{"formula": "BeCdGe2As4", "sg": "I-4, No. 82", "xc": "HSE06", "theoretical minimum direct energy gap [eV]": 1.11}
{"formula": "La4GeTe3", "sg": "Pm-3m, No. 221", "xc": "r²SCAN+rVV10", "ΔHf [eV per atom]": -1.67}
{"formula": "K2Nb3Cl9", "sg": "C2/m, No. 12", "xc": "HSE06", "ΔHf [eV per atom]": -1.66}
{"formula": "Au2AsP2(1 1 1) surface", "sg": "C2/m, No. 12", "xc": "r2SCAN", "electron work function [eV]": 5.19}
{"formula": "Li2Cu7Ga3", "sg": "I4/mmm, No. 139", "xc": "r2SCAN", "atomic volume [Å³ per atom]": 12.2}
{"formula": "Pd2Cu5Ga", "sg": "Pbam", "case": "(201) surface", "xc": "r2SCAN", "surface energy γ [J/m2]": 1.47}
{"formula": "K2ZrTe3", "sg": "P21/c, No. 14", "xc": "r²SCAN+rVV10", "D_calc [g cm⁻³]": 4.29, "decomposition energy ΔEd (compound minus competing phases) [meV/atom]": 10, "cohesive energy of the solid [eV per atom]": 3.76}
{"formula": "Y3Cu2Ge4", "sg": "C2/m", "xc": "r2SCAN", "bulk resistivity at room temperature [μΩ-cm]": 46.5}
{"formula": "TiTa2Nb2", "sg": "C2/m, No. 12", "case": "wavelength: 633, thickness: 10", "xc": "PBEsol", "b* (yellowness/blueness)": -1, "C* value in CIELAB colour space": 3, "α_sol (flat surface) [%]": 31, "daylight transmittance at a film thickness of 10 nm [%]": 27, "energy width of the hyperbolic regime [eV]": 0.00, "absolute reflectance anisotropy between polarizations at 633 nm [points]": 3}
{"formula": "V6AuGa", "sg": "Pm-3", "xc": "r2SCAN", "modulus of rigidity (G) [GPa]": 79, "Young modulus [GPa]": 202}
{"formula": "Cr4ZnGaC2", "sg": "P-6m2", "case": "no spin", "xc": "r2SCAN", "atomic volume [Å³ per atom]": 10.9}
{"formula": "Y2B4C(4 1 1) surface", "sg": "Pbam, No. 55", "xc": "r2SCAN", "electron work function [eV]": 3.10}
{"formula": "Zr3O3N2", "sg": "Cmcm, No. 63", "xc": "HSE06+D3", "theoretical bandgap [eV]": 4.13}
{"formula": "manganese(IV) selenite", "sg": "P21/c, No. 14", "xc": "r2SCAN", "atomic volume [Å³ per atom]": 14.0}
{"formula": "SrMg2Au", "sg": "Cmcm, No. 63", "xc": "r2SCAN", "modulus of rigidity (G) [GPa]": 21, "Young modulus [GPa]": 53}
{"formula": "double perovskite lanthanum zinc titanate", "xc": "HSE06", "aa component of the lattice thermal conductivity tensor at 300 K (phonon Boltzmann equation, DFT-HSE06) [W/(m·K)]": 3.44, "κph,b (300 K, HSE06 BTE) [W/(m·K)]": 2.64, "κL,c (300 K, BTE, HSE06) [W/(m·K)]": 3.47, "Λ50 at 300 K (phonon BTE, HSE06) [nm]": 32.4, "mean lattice contribution to the thermal conductivity at 300 K with all elements monoisotopic (Boltzmann equation, HSE06) [W/(m·K)]": 3.13, "four-phonon scattering fraction for heat-carrying phonons at 300 K (BTE, HSE06) [%]": 6.0}
{"formula": "PbNd2Si2Se8", "sg": "C2/c", "xc": "r²SCAN+rVV10", "modulus of rigidity (G) [GPa]": 12, "Young modulus [GPa]": 34}
{"formula": "DyGa3", "sg": "R-3m, No. 166", "xc": "phonons alone in r²SCAN, at 300 K", "electron MFP at 300 K (r²SCAN, incl. SOC correction if any) [nm]": 8.5, "r2SCAN electron-phonon resistivity at 300 K, SOC-corrected where applicable [μΩ-cm]": 31.67}
{"formula": "EuIr4In2Ge4", "sg": "I-42m, No. 121", "case": "temperature: 300, mass of: Eu, mass: 24.0", "xc": "Boltzmann equation in r²SCAN, with Eu's mass set to 24", "remark": "without scattering by electrons or spins", "orientation-averaged phonon thermal conductivity at 300 K from the Boltzmann transport equation using r²SCAN and a modified mass for one element [W/(m·K)]": 4.05, "largest eigenvalue of κ_lat (r2SCAN, phonon BTE, T = 300 K, one element's mass altered) [W/(m·K)]": 4.60, "lowest directional κL at 300 K (r2SCAN, phonon BTE, mass of one element altered) [W/(m·K)]": 3.78, "lattice thermal conductivity anisotropy κ_max/κ_min at 300 K with one element's mass changed (BTE, r2SCAN)": 1.22, "direction-averaged κL at 300 K without isotope scattering (r2SCAN phonon BTE, modified atomic mass for one element) [W/(m·K)]": 4.07, "r2SCAN phonon thermal conductivity in the a direction at 300 K from Boltzmann transport theory with one element's mass artificially altered [W/(m·K)]": 3.78}
{"formula": "chalcopyrite magnesium silicon arsenide", "xc": "full matrix elements in PBEsol, on HSE06's bands", "mobility of electrons from a full-matrix-element calculation [cm²/Vs]": 530}
{"formula": "Y2Mg3", "sg": "I4/mmm, No. 139", "xc": "r2SCAN", "transport spin polarisation Pt (negative for minority spin) [%]": 0.00, "min. plasma freq. over all directions [eV]": 2.90, "largest principal plasma frequency [eV]": 3.95, "ρλ [10⁻¹⁶ Ω m²]": 21.8, "best-axis ρλ product [10⁻¹⁶ Ω m²]": 18.5, "product of bulk resistivity and mean free path along the least favourable axis [10⁻¹⁶ Ω m²]": 34.3}
{"formula": "half-Heusler ZrCoSb", "xc": "r2SCAN", "D_calc [g cm⁻³]": 8.09, "decomposition energy ΔEd (compound minus competing phases) [meV/atom]": -222, "cohesive energy of the solid [eV per atom]": 5.09}
{"formula": "Zn2TaN3", "sg": "Cmc21, No. 36", "xc": "r2SCAN", "max. principal κL (300 K, BTE, r2SCAN) [W/(m·K)]": 25.10}
{"formula": "orthorhombic perovskite praseodymium gallate", "xc": "r2SCAN", "bulk elastic modulus [GPa]": 183}
{"formula": "NiAs-type scandium monotelluride", "xc": "PBEsol", "D_calc [g cm⁻³]": 5.84, "decomposition energy ΔEd (compound minus competing phases) [meV/atom]": -22, "density of states at the Fermi level [per eV per atom]": 0.79, "experiment": "density = 5.65 g/cm³ (hexagonal, 298 K)"}
{"formula": "AgAlTe2", "sg": "I-42d", "xc": "strained cells' stresses (r²SCAN)", "P-wave modulus (AMSET input) [GPa]": 70}
{"formula": "Sc8RuAg2(2 0 -1) surface", "sg": "C2/m, No. 12", "xc": "r2SCAN", "surface energy γ [J/m2]": 1.19}
{"formula": "Ba2BiNbO6", "sg": "R-3, No. 148", "xc": "r²SCANh", "total magnetic moment per atom [μ_B/atom]": 0.00}
{"formula": "spinel ZFO", "xc": "HSE06", "remark": "without scattering by spins", "aa component of the lattice thermal conductivity tensor at 300 K (phonon Boltzmann equation, DFT-HSE06) [W/(m·K)]": 17.49, "κph,b (300 K, HSE06 BTE) [W/(m·K)]": 17.49, "κL,c (300 K, BTE, HSE06) [W/(m·K)]": 17.49, "mean lattice contribution to the thermal conductivity at 300 K with all elements monoisotopic (Boltzmann equation, HSE06) [W/(m·K)]": 17.67, "κph at 300 K along the most thermally conductive direction, from the BTE at the HSE06 level [W/(m·K)]": 17.49, "experiment": "thermal conductivity = 0.04 W/(cm K) (ceramic, 300 K, sintered at 1300 C, longitudinal heat flow), thermal conductivity = 6.28 W/(m K) (spinel, 298 K, approximate)"}
{"formula": "Ca2HfO4", "sg": "Pbam, No. 55", "xc": "Boltzmann equation in r²SCAN", "proportion of κL due to wave-like phonon tunnelling at 300 K (Boltzmann equation, r2SCAN) [%]": 4.24, "κph anisotropy ratio (max/min, 300 K, r2SCAN-BTE)": 2.43, "lowest directional κL at 300 K (r2SCAN, phonon BTE) [W/(m·K)]": 6.10, "mean fractional phonon linewidth ⟨Γ/ω⟩ at T = 300 K from r²SCAN [%]": 1.9, "r2SCAN direction-averaged lattice thermal conductivity κL at 300 K [W/(m·K)]": 9.2}
{"formula": "Ga8BiAs7", "sg": "F-43m", "xc": "r2SCAN", "max. principal κL (300 K, BTE, r2SCAN) [W/(m·K)]": 18.62, "r2SCAN gain in phonon thermal conductivity at 300 K with all elements monoisotopic [%]": 1.33}
{"formula": "Pd8GaGe2", "sg": "Immm", "xc": "r2SCAN", "modulus of rigidity (G) [GPa]": 51, "Young modulus [GPa]": 138}